Within DFT (r2SCAN), the (110) surface of rock-salt LiCl (Fm-3m) (14.3 Å film) is found to have a conduction band minimum below the vacuum level of 1.07 eV.

InScS3 (10-10) (P6_3/mmc) (t_film = 10.8 Å) was studied in rev-vdW-DF2, where its conduction band minimum below the vacuum level equals 5.08 eV.

Within MS2, In3P2As (010) (Imm2) (t_film = 19.2 Å) is found to have a conduction band minimum below the vacuum level of 4.32 eV.

A (001) slab of silicon dioxide (SiO2) (thickness ~9 Å, S replacing the outermost O atoms) was studied in DFT (r2SCAN), where its conduction band minimum below the vacuum level equals 4.06 eV.